We ran r²SCAN on Sc3As2 (Pnma) (remark: the magnetic order is undecided) and found that its maximum local magnetic moment is 0.17 Bohr magnetons, its magnetization is 0.09 T, its Fermi-level spin polarization magnitude is 4 % and its energy change from FM to the most stable non-FM ordering is 3 meV per magnetic atom.
When MnSi2 (P4/mmm) is calculated with r²SCAN, the maximum local magnetic moment is 0.78 Bohr magnetons, the magnetization is 0.00 T, the Fermi-level spin polarization magnitude is 0.00 % and the energy change from FM to the most stable non-FM ordering is -13 meV per magnetic atom.
We ran r²SCAN on Ba24CuMo7O48 (P1) (remark: the magnetic order is undecided) and found that its maximum local magnetic moment is 0.53 Bohr magnetons, its magnetization is 0.01 T and its energy change from FM to the most stable non-FM ordering is 0.0 meV per magnetic atom.
When Ti9In3O2 (C2/m) is calculated with r²SCAN, the maximum local magnetic moment is 0.74 Bohr magnetons, the magnetization is 0.00 T, the Fermi-level spin polarization magnitude is 0.00 % and the energy change from FM to the most stable non-FM ordering is -23 meV per magnetic atom.
When CeCuAgIn (F-43m) is calculated with r²SCAN (remark: the magnetic order is undecided), the maximum local magnetic moment is 0.93 Bohr magnetons, the magnetization is 0.00 T, the Fermi-level spin polarization magnitude is 0.00 % and the energy change from FM to the most stable non-FM ordering is -2 meV per magnetic atom.
We ran r2SCAN+rVV10 on Cu(C5H3O2N2)(N3) (C2/c) and found that its maximum local magnetic moment is 0.63 Bohr magnetons, its magnetization is 0.00 T and its energy change from FM to the most stable non-FM ordering is -4 meV per magnetic atom.
When Tb2FeCo2 (Cmce) is calculated with r²SCAN (remark: 4f moments left out), the maximum local magnetic moment is 2.53 Bohr magnetons, the magnetization is 0.00 T, the Fermi-level spin polarization magnitude is 0.00 % and the energy change from FM to the most stable non-FM ordering is -31 meV per magnetic atom.
When ZrFeGe2 (Cmce) is calculated with r²SCAN, the maximum local magnetic moment is 2.53 Bohr magnetons, the magnetization is 0.00 T, the Fermi-level spin polarization magnitude is 0.00 % and the energy change from FM to the most stable non-FM ordering is -11 meV per magnetic atom.
When CaNiPd3O8 (R-3m) is calculated with r²SCAN, the maximum local magnetic moment is 1.67 Bohr magnetons, the magnetization is 0.00 T and the energy change from FM to the most stable non-FM ordering is -3 meV per magnetic atom.
We ran r2SCAN+U on BaCaMoF7 (P21/c) (remark: the magnetic order is undecided) and found that its maximum local magnetic moment is 1.73 Bohr magnetons, its magnetization is 0.23 T and its energy change from FM to the most stable non-FM ordering is 0.0 meV per magnetic atom.
We ran r²SCAN on CoNi6Al (P4/mmm) and found that its maximum local magnetic moment is 2.10 Bohr magnetons, its magnetization is 0.72 T, its Fermi-level spin polarization magnitude is 63 % and its energy change from FM to the most stable non-FM ordering is 17 meV per magnetic atom.
When Hg7Cd8ReTe8S8 (P1) is calculated with r2SCAN+rVV10, the maximum local magnetic moment is 1.40 Bohr magnetons, the magnetization is 0.00 T and the energy change from FM to the most stable non-FM ordering is -4 meV per magnetic atom.
When Sn7WO16 (Immm) is calculated with r2SCANh (remark: the magnetic order is undecided), the maximum local magnetic moment is 0.87 Bohr magnetons, the magnetization is 0.00 T and the energy change from FM to the most stable non-FM ordering is -2 meV per magnetic atom.
When K24Ag7SbF48 (P-1) is calculated with r²SCAN (remark: the magnetic order is undecided), the maximum local magnetic moment is 0.96 Bohr magnetons and the magnetization is 0.09 T.
We ran r2SCAN0 on RhSn8Ge7F48 (Fmmm) (remark: the magnetic order is undecided) and found that its maximum local magnetic moment is 0.64 Bohr magnetons and its magnetization is 0.01 T.
We ran r2SCAN+U on ZnMnGe2O6 (C2/c) and found that its maximum local magnetic moment is 4.25 Bohr magnetons, its magnetization is 0.00 T and its energy change from FM to the most stable non-FM ordering is -2 meV per magnetic atom.